Calculated properties

Within r2SCAN, the (041) facet of IrCa3Si3 (Cmcm) is found to have a surface energy σ of 1.0 J m-2.
Within r2SCAN, the (101) facet of MnHfSi (Pnma) is found to have a surface energy σ of 2.4 J m-2.
Within r2SCAN, the (011) facet of CsLiCrO4 (lithium cesium chromate) (P21/c) (spin-restricted) is found to have a surface energy σ of 0.3 J m-2.
The (110) facet of La2SrTe4 (I-42d) was studied in r2SCAN, where its surface energy σ equals 0.5 J m-2.
The (110) facet of pyrochlore yttrium digermanate was studied in r2SCAN (remark: may be polar), where its surface energy σ equals 1.7 J m-2.
Within r²SCAN+rVV10, the (10-2) facet of Ba2GeTe2S2 (P21/m) is found to have a surface energy σ of 0.5 J m-2.
The (001) facet of GaMgF5 (C2221) was studied in r2SCAN, where its surface energy σ equals 0.8 J m-2.
The (110) surface of RaSrZr2O6 (P4/mmm) was studied in r2SCAN, where its surface energy σ equals 1.3 J m-2.
Within r2SCAN, the (11-1) facet of Ga3CuAs2Te2 (C2) (remark: may be polar) is found to have a surface energy σ of 0.6 J m-2.
The (110) facet of MoSi2-type CuHf2 was studied in r2SCAN, where its surface energy σ equals 2.1 J m-2.
The (110) surface of In3GaBi4 (P-43m) was studied in r²SCAN+rVV10, where its surface energy σ equals 0.5 J m-2.
The (111) facet of Pd4Te (Fdd2) was studied in r2SCAN, where its surface energy σ equals 1.0 J m-2.
Within r2SCAN, the (110) facet of Bi4Ba8H2O (I4/mmm) is found to have a surface energy σ of 0.5 J m-2.
Within r2SCAN, the (113) surface of Hf2CoAl8 (P4/mmm) (no spin) is found to have a surface energy σ of 1.4 J m-2.
The (122) surface of Sc5MgIn2 (Amm2) was studied in r2SCAN, where its surface energy σ equals 1.1 J m-2.
Within r2SCAN, the (10-11) facet of CaBa2O3 (P-3m1) is found to have a surface energy σ of 0.6 J m-2.
Within r2SCAN, the (20-21) facet of GaTa3C2 (P63/mmc) is found to have a surface energy σ of 2.3 J m-2.
Within r2SCAN, the (101) facet of NbZr2C2 (C2/m) is found to have a surface energy σ of 2.1 J m-2.
Within r2SCAN, the (0001) facet of InZr4C3 (P63/mmc) is found to have a surface energy σ of 1.8 J m-2.
Within r2SCAN, the (110) surface of RuBe4 (I4/m) is found to have a surface energy σ of 1.7 J m-2.
Within r2SCAN, the (010) surface of Ga2AlN3 (Imm2) is found to have a surface energy σ of 2.0 J m-2.
Within r2SCAN, the (110) facet of SnCoLa4 (C2/m) is found to have a surface energy σ of 0.6 J m-2.
Within r2SCAN, the (010) surface of Mn2CoSn (Imm2) is found to have a surface energy σ of 1.3 J m-2.
Within r2SCAN, the (10-13) surface of KLi2P (P6/mmm) (remark: perhaps lowered by a distortion) is found to have a surface energy σ of 0.3 J m-2.
The (40-1) surface of Y4Ni2GaGe4 (C2/m) (no spin) was studied in r2SCAN, where its surface energy σ equals 1.2 J m-2.
Within r2SCAN, the (310) facet of Nb3Si (I-4) is found to have a surface energy σ of 2.4 J m-2.
The (01-15) surface of Sr3Sc4O9 (R3) was studied in r2SCAN, where its surface energy σ equals 1.2 J m-2.
Within r²SCAN+rVV10, the (11-1) facet of Nb3LaO9 (C2/m) is found to have a surface energy σ of 1.2 J m-2.
Within r2SCAN, the (100) facet of Cd2AgBS4 (Pmn21) is found to have a surface energy σ of 0.3 J m-2.
Within r2SCAN, the (111) facet of Y2EuO4 (Fd-3m) is found to have a surface energy σ of 1.2 J m-2.
The (110) facet of ThBa6O8 (Fm-3m) was studied in r2SCAN, where its surface energy σ equals 0.7 J m-2.
The (213) surface of Cu4TiTe4 (I-42m) was studied in r2SCAN (remark: may be polar), where its surface energy σ equals 0.5 J m-2.